Computed values

gaseous Cr(OH)2⁺, quartet, cation of: dihydroxochromium by ωB97X-D3(BJ) => Cr-O distance (center to ligand) 1.690 Å, O-Cr-O angle 144 degrees
cleavage by aqueous HF of the Si–N bond of Si(OH)2-NH in cyclic Si(OH)2NH(SiH2NH)2, a cluster model for silicon nitride, 3 extra explicit H2O, [etchant] = 1 M, associative pathway by LC-ωPBE-D3(BJ)/SMD//B3LYP-D4 (remark: this method missed its lab check; the change with temperature is unreliable; ωB97M-V's Si-N barriers are far below those from measured etch rates) => log10 of the Eyring rate per bond in s⁻¹ (80 °C, 1 mol/L of etchant) 5.3
bare Rh(111), surface Rh atom (bonded to H and 9 Rh, and to Si of the adsorbate; 0.2 Å above the adsorbate-free surface's top heavy atom) beside reacted SiH(NMe2)3 (split into C6H18N3Si (on Rh) and H (on Rh)), coverage 1.01 per nm² by r2SCAN ΔSCF on r2SCAN+rVV10 geometries (remark: its lab check passed, but had no case like this; other products may be lower) => core-level Rh 3d5/2 binding energy (from the Fermi level, calibrated to one measured line) 307.12 eV, core-level Rh 3d5/2 binding-energy shift (relative to the substrate's own line) -0.10 eV, initial-state part of the Rh 3d5/2 shift (relative to the substrate's own line) -0.41 eV, final-state (screening) part of the Rh 3d5/2 shift (relative to the substrate's own line) 0.31 eV
MgO [Fm-3m], H on O's site by DD-RSH-CAM (remark: the host's gap may be too wide; this method missed its lab check) => transition level above valence band (+1/-1) 7.94 eV, transition level below conduction band (+1/-1) 0.59 eV
GeS2 in the amorphous state, one He atom by r2SCAN on r2SCAN+rVV10 geometries (remark: not checked against measurements; a learned potential made the glass; in some cells a lower path may be missing) => barrier to permeation (highest point of the easiest path through the glass, relative to the free gas, median over 5 cells) 0.29 eV, barrier to diffusion (highest point of the easiest path through the glass, relative to the lowest site, median over 5 cells) 0.28 eV
bare TiN(100), reaction [CH3O]* + HfCl4 → Cl* + [CH3O]HfCl3 at a full inhibitor layer of trimethoxy(propyl)silane (bound by Si(nPr)(OMe)3 → SiC5H13O2* + CH3O*; 1.7 per nm²), 1.78 nm² cell, gas at 10 Pa by transition-state theory on optB88-vdW//r2SCAN+rVV10 (remark: not checked against measurements; from a constrained structure, not a true saddle; its electronic state is in doubt; the top may be a constrained point on the way into the layer; with estimated vibrations) => log10 of the rate constant of the reaction from the adsorbed state in s⁻¹ (250 °C) 9.8
amorphous In-Ga-Zn oxide (In:Ga:Zn = 3:1:2), O atom (neighbours Ga at 1.86 Å (which has 4 O), In at 2.11 Å (5 O), In at 2.22 Å (5 O); 3.56 Å from the defect) at an O vacancy holding one H (charge -1; as H on metal; the missing O was bonded to 4 In; nearest metals In at 1.9 Å, In at 2.0 Å, In at 2.3 Å, In at 2.3 Å and Ga at 3.5 Å) by HSE06 ΔSCF on r2SCAN geometries (remark: not checked against measurements; a learned potential made the glass; metals trap two of the electrons, and in HSE06 such forms are almost never as stable as charge +1; without the cell's charged background, about 0.2 eV higher per unit of positive charge) => core-level O 1s binding-energy shift (relative to its element's mean in the defect-free film) -0.37 eV
gas-phase reaction WOF2 → WOF + F by a collision-limit estimate on r2SCAN-D4//PBE0-D3(BJ) with Lindemann falloff (remark: not checked against measurements; the products need a change of spin) => log10 of an upper bound on the rate constant in s⁻¹ (300 °C, in 100 Pa of N2) -39.3
vacuum-separated HfO2 (111) slab containing 5 cation planes and constructed from the non-centrosymmetric orthorhombic structure (space group Pca2_1), polar along c, 1 × (2 N in place of 3 O) on each face of the 45 Å² cell by r2SCAN+rVV10 (remark: not checked against measurements; the k-mesh can miss a band edge) => electron affinity (from the bulk band edge, polarization's positive face) 1.95 eV, electron affinity (from the bulk band edge, polarization's negative face) 2.71 eV
4H-silicon carbide [P63mc], O_i–O_i, 4H polytype, charge +1, spin 1/2, about Cs symmetry, nucleus: Si with 2 O at 1.58 to 1.70 Å and 2 C at 1.78 Å, 2.61 Å from the atom with the most spin by r2SCAN on HSE06 geometries (remark: this charge is never the stable one; the isotropic part lacks core polarization) => isotropic ²⁹Si hyperfine coupling a -21.9 MHz, axial ²⁹Si hyperfine coupling b (A∥ = a + 2b) -5.37 MHz
clean W(110), reaction AlMe3 → C3H8Al* + H* (by C-H scission; AlMe3 = trimethylaluminium), A = 1.13 nm², P = 10 Pa by transition-state theory on r2SCAN+rVV10 (remark: this method missed its lab check on sticking probabilities; a lower path may exist; with estimated vibrations) => Arrhenius activation energy of the reaction from the adsorbed state (250 °C) 0.40 eV, log10 of the prefactor of the reaction from the adsorbed state in s⁻¹ (250 °C) 13.6, log10 of the rate constant of the reaction from the adsorbed state in s⁻¹ (250 °C) 9.7, log10 of the reverse rate constant in s⁻¹ (250 °C) 3.2, log10 of the reaction probability per collision (250 °C) 0.0
amorphous In-Ga-Zn-O (In:Ga:Zn = 4:2:3), Ga atom (bonded to 4 O; 3.97 Å from the defect) at interstitial H (charge -1; as H on metal; nearest metals Zn at 1.8 Å, In at 1.9 Å, Zn at 3.0 Å, Zn at 3.1 Å and In at 3.2 Å) by DFT-r2SCAN (remark: such values missed their lab check; a learned potential made the glass; usually not the lowest form at this charge) => quadrupole coupling C_Q of ⁷¹Ga 13.7 MHz, field-gradient asymmetry η 0.45
InGaZnO4 in the amorphous state, Zn atom (bonded to 3 O and 1 H; to 4 O without the defect; 1.68 Å from the defect) at interstitial H (charge -1; as H on metal; nearest metals Zn at 1.7 Å, Zn at 1.7 Å, In at 2.6 Å, Ga at 3.3 Å and Zn at 3.3 Å) by HSE06 on r2SCAN geometries (remark: such values missed their lab check; a learned potential made the glass; usually not the lowest form at this charge) => quadrupole coupling C_Q of ⁶⁷Zn -11.1 MHz
hydrogenated amorphous silicon carbide (SiC:H) with 42% H (modelled as Si40C44H60), reaction Si-Si + H2 → Si-H + H-Si of one molecule with one Si-Si bond, at one 2.28 Å bond picked as typical, with the attacked Si bonded to 2 C and 2 Si, and the leaving Si to 3 C and 1 Si at angles of 103°, 112° and 117° to the bond by r2SCAN+rVV10 (remark: the glass is a bond-switching model) => zero-point correction to the energy of the molecule beside the bond before it reacts (relative to the free gas and the empty glass) 0.07 eV, zero-point correction to the reaction energy (from the free gas and the empty glass) 0.21 eV
indium zinc oxide (amorphous, 2 In per 1 Zn), O atom (bonded to 3 In and 1 Zn; 3.42 Å from the defect) at interstitial H (charge +1; as a hydroxyl; nearest metals In at 2.6 Å, In at 2.6 Å, Zn at 2.7 Å, Zn at 2.8 Å and Zn at 3.0 Å) by DFT-r2SCAN (remark: not checked against measurements; a learned potential made the glass; includes a lasting rearrangement of the glass; without the cell's charged background, about 0.2 eV higher per unit of positive charge; with the core hole its sign may differ) => initial-state O 1s binding-energy shift (relative to its element's mean in the defect-free film) 0.05 eV, initial-state O 1s binding-energy shift (relative to the same atom without the defect) 0.22 eV
O-loss channel forming MnO2Cl⁻ in DEA to gaseous MnO3Cl by ωB97M-V//ωB97X-D3(BJ) (remark: not checked against measurements; unsure, as CCSD(T) disagrees; the double hybrid and the other functionals disagree; a ground state's spin is unsure) => thermochemical threshold energy at 0 K -1.14 eV